r2SCAN+rVV10 predicts that Cu_3 on clean α-MoO3(010) (lowest-energy flat-lying configuration) (remark: may include a change of the surface itself) has a min. d(Cu–Cu), intracluster of 2.66 Å, a distance to the nearest surface O atom of 1.82 Å, a net Bader charge of the cluster of 2.19 e, a Σm_Hirshfeld over the cluster atoms (spin only) of 0.0 μ_B and an E_adh, frozen free-cluster reference (positive = bound) of 6.34 eV. r2SCAN+rVV10 gives a 2-atom Cu nanocluster on the Ge(100)-(2×1) surface whose dimer atoms are each terminated by one H (lowest in energy among the heaped or upright isomers) a min. d(Cu–Cu), intracluster of 2.22 Å, a distance to the nearest surface Ge atom of 2.35 Å, a net Bader charge of the cluster of -0.10 e, a Σm_Hirshfeld over the cluster atoms (spin only) of 0.0 μ_B and an E_adh, frozen free-cluster reference (positive = bound) of 1.94 eV. r2SCAN+rVV10 gives a cluster of 2 Cu atoms on a single layer of 1T-SnS2 (lowest-energy flat-lying configuration) (remark: the flat form isn't level) a min. d(Cu–Cu), intracluster of 2.38 Å, a distance to the nearest surface S atom of 2.20 Å, a net Bader charge of the cluster of 0.93 e, a Σm_Hirshfeld over the cluster atoms (spin only) of 0.0 μ_B and an E_adh, frozen free-cluster reference (positive = bound) of 3.86 eV. r2SCAN+rVV10 predicts that a cluster of 3 Cu atoms on the bare TiN(100) surface (lowest in energy among the heaped or upright isomers) has a min. d(Cu–Cu), intracluster of 2.28 Å, a distance to the nearest surface N atom of 1.86 Å, a net Bader charge of the cluster of -0.03 e, a Σm_Hirshfeld over the cluster atoms (spin only) of 0.0 μ_B and an E_adh, frozen free-cluster reference (positive = bound) of 3.87 eV. r2SCAN+rVV10 predicts that monolayer MoSe2 with an adsorbed Cu_5 cluster (lowest in energy among the heaped or upright isomers) has a min. d(Cu–Cu), intracluster of 2.25 Å, a distance to the nearest surface Se atom of 2.25 Å, a net Bader charge of the cluster of 0.38 e, a Σm_Hirshfeld over the cluster atoms (spin only) of 0.6 μ_B and an E_adh, frozen free-cluster reference (positive = bound) of 3.13 eV. r2SCAN+rVV10 predicts that a 5-atom Cu cluster on bare Si0.5Ge0.5(100), with buckled dimers (p(2×2)) (lowest in energy among the heaped or upright isomers) (remark: an atom lies within the surface) has a min. d(Cu–Cu), intracluster of 2.38 Å, a distance to the nearest surface Si atom of 2.35 Å, a net Bader charge of the cluster of 0.26 e, a Σm_Hirshfeld over the cluster atoms (spin only) of 0.0 μ_B and an E_adh, frozen free-cluster reference (positive = bound) of 9.76 eV. r2SCAN+rVV10 gives a 4-atom Cu cluster on Si(110), with one H on each top Si atom (lowest heaped or upright form) a min. d(Cu–Cu), intracluster of 2.30 Å, a distance to the nearest surface H atom of 1.60 Å, a net Bader charge of the cluster of -0.10 e, a Σm_Hirshfeld over the cluster atoms (spin only) of 0.0 μ_B and an E_adh, frozen free-cluster reference (positive = bound) of 3.21 eV. DFT-PBEsol predicts that a 2-atom Cu cluster on bare β-Mo2N(001) (lowest-energy flat-lying configuration) has a min. d(Cu–Cu), intracluster of 2.38 Å, a distance to the nearest surface N atom of 1.98 Å, a net Bader charge of the cluster of -0.25 e, a Σm_Hirshfeld over the cluster atoms (spin only) of 0.0 μ_B and an E_adh, frozen free-cluster reference (positive = bound) of 4.43 eV.